Simulation summary

CH₂OH/Ru(10-15) precovered with tmm at a density of 2.2 nm⁻², 1.35 nm² cell, tmm: trimethylenemethane / r2SCAN+rVV10//rev-vdW-DF2 (remark: the same calculation in rev-vdW-DF2 missed its lab check on clean surfaces; the layer rearranges into a lower form than its reference; the search may have missed a lower arrangement of the layer) / formation energy (against CH4(g), H2O(g) and H2(g)): 0.76 eV / change in adsorption energy from the clean surface (positive if weaker): 0.45 eV
cyclo[CCHCHCHCH] adsorbed on Si-terminated PtSi(011) (axes b < a < c) precovered with 12.7 Pt per nm², 1.58 nm² surface supercell / r2SCAN+rVV10//rev-vdW-DF2 (remark: the same calculation in rev-vdW-DF2 missed its lab check on clean surfaces; the surface itself rearranges; the layer rearranges into a lower form than its reference; an adsorbed state may be short-lived; the layer is metastable) / formation energy (against CH4(g) and H2(g)): 5.98 eV / change in adsorption energy from the clean surface (positive if weaker): 0.09 eV
Si-site vacancy close to the interface of a HfO₂/SiO₂ bilayer on Si(110), 2.7 Å into the Si from interface 4, the lower (110) face of Si against SiO2, at a site bonded to 4 Si, Fermi level at the VBM of Si, against Si / r2SCAN (remark: one site in one model; a nearby site is lower; a lower state of another sort isn't counted; not checked against measurements) / formation energy (charge 0): 3.08 eV
SiH3SiH2SiH2 adsorbed on Si-terminated Mo3Si(110) precovered with 3.0 CO per nm², 1.35 nm² cell / optB88-vdW//rev-vdW-DF2 (remark: the same calculation in rev-vdW-DF2 missed its lab check on clean surfaces) / formation energy (against SiH4(g) and H2(g)): -1.62 eV
gallium substituting for aluminum near the interface of amorphous Al₂O₃ on amorphous InGaZn₄O₇, 1.8 Å into the amorphous Al2O3 from interface 2, at a site bonded to 5 O, Fermi level at the VBM of amorphous InGaZn4O7, against α-Ga and fcc Al / HISS (remark: one site in one model; a hybrid's energy for a metal is a doubtful reference; not checked against measurements) / formation energy (charge 0): 3.11 eV
adsorbed atomic H on Si-terminated, (112)-oriented tetragonal WSi₂ predosed with N to a coverage of 7.2 × 10¹⁴ atoms/cm², 1.24 nm² surface supercell / RPBE//rev-vdW-DF2 (remark: the same calculation in rev-vdW-DF2 missed its lab check on clean surfaces; the surface itself rearranges) / formation energy (against H2(g)): -0.48 eV / change in adsorption energy from the clean surface (positive if weaker): 0.04 eV
self-trapped holes (a peroxide at charge +2) in amorphous In-Ga oxide (In:Ga = 1:5), mean over sites at the top of the valence band, Fermi level at the conduction band minimum, against the perfect film / HSE06 (relaxed in HSE06) (remark: a learned potential made the glass; not checked against measurements, and a related check on crystals missed) / formation energy (charge +2): 4.28 eV / formation energy (charge +1): 2.36 eV
F at an interstitial site in amorphous Ga-Zn oxide (Ga:Zn = 1:1 at. ratio), mean over 5 sites with 1 Ga + 1 Zn around the defect's anion, Fermi level at the conduction band minimum, against ½F2 / HSE06 (remark: a learned potential made the glass; not checked against measurements) / formation energy (charge -1): -3.68 eV
indium substituting for silicon near the interface of amorphous SiO₂ on amorphous InGaZnO₄, 0.3 Å into the amorphous SiO2 from interface 2, at a site bonded to 4 O, Fermi level at the VBM of amorphous InGaZnO4, against tetragonal In and Si / HSE06 (remark: one site in one model; a hybrid's energy for a metal is a doubtful reference; not checked against measurements) / formation energy (charge +1): 6.00 eV / formation energy (charge 0): 6.45 eV / formation energy (charge -1): 7.29 eV
Ga_As near the Al₂O₃/In₀.₅Ga₀.₅As(001) heterointerface on the cation-terminated face, 2.6 Å into the In0.5Ga0.5As from interface 1, the upper cation-terminated (001) face of In0.5Ga0.5As against Al2O3, at a site bonded to 2 Ga + 2 In, Fermi level at the VBM of In0.5Ga0.5As, against α-Ga and grey As / HISS (remark: one site in one model; includes a wider rearrangement of the stack; not converged with the cell's size; a hybrid's energy for a metal is a doubtful reference; not checked against measurements) / formation energy (charge 0): 1.12 eV
N on O's site near the interface of Al2O3 on Al0.25Ga0.75N(0001), 0.7 Å into the amorphous Al2O3 from interface 1, the Ga face, (0001), of Al0.25Ga0.75N against Al2O3, at a site bonded to 2 Al + 1 Ga, Fermi level at the VBM of Al0.25Ga0.75N, against N2 molecules and O2 molecules / HISS (remark: one site in one model; not checked against measurements) / formation energy (charge +3): 1.96 eV / formation energy (charge +2): 2.58 eV / formation energy (charge +1): 3.59 eV / formation energy (charge 0): 5.20 eV / formation energy (charge -1): 8.19 eV
interstitial Fe defect in the near-interface region of model 2 of the SiO₂/Si(001) stack, 1.5 Å into the Si from interface 1, bonded to 4 O at charge +2, bonded to 6 Si at charge -2, Fermi level at the VBM of Si, against bcc Fe / r2SCAN (remark: one site in one model; includes a wider rearrangement of the stack; not checked against measurements) / formation energy (charge -1): 3.31 eV
interstitial O near the interface of amorphous HfO2 on amorphous InGa3Zn2O8, 2.5 Å into the amorphous HfO2 from interface 1, bonded to 2 Hf + 1 O at charge +2, bonded to 3 Hf + 1 Zn at charge -2, Fermi level at the VBM of amorphous InGa3Zn2O8, against O2 molecules / HSE06 (remark: one site in one model; its depth differs with its charge; not checked against measurements) / formation energy (charge +2): -1.61 eV
vacant O site near the boundary between HfO₂ and GaAs(110), 0.0 Å into the GaAs from interface 1, the upper (110) face of GaAs against HfO2, at a site bonded to 1 Ga + 1 Hf, Fermi level at the VBM of GaAs, against O2 molecules / HSE06 (remark: one site in one model; not checked against measurements) / formation energy (charge +2): 4.07 eV / formation energy (charge +1): 4.11 eV / formation energy (charge 0): 3.98 eV / formation energy (charge -1): 5.22 eV / formation energy (charge -2): 6.45 eV
carbon interstitial (C_i) in the vicinity of the Al₂O₃–4H-SiC(0001) interface, 4.0 Å into the amorphous Al2O3 from interface 2, the C face, (000-1), of 4H-SiC against Al2O3, bonded to 1 Al + 2 O at charge +2, bonded to 5 Al at charge -4, Fermi level at the VBM of 4H-SiC, against graphite / r2SCAN (remark: one site in one model; includes a wider rearrangement of the stack; the defect moves or rebonds away from this site; its depth differs with its charge; not checked against measurements) / formation energy (charge -4): 11.38 eV
oxygen interstitial close to the amorphous La₂O₃/amorphous SiO₂ interface, 2.0 Å into the amorphous SiO2 from interface 1, bonded to 1 La + 1 O + 1 Si at charge 0, bonded to 2 Si at charge -2, Fermi level at the VBM of amorphous La2O3, against O2 molecules / HSE06 (remark: one site in one model; not converged with the cell's size; not checked against measurements) / formation energy (charge 0): 1.33 eV